Computed values

LiTi3O4 (Cmmm), at a pressure of 20 GPa | DFT-PBE | average volume per atom: 8.5 Å³/atom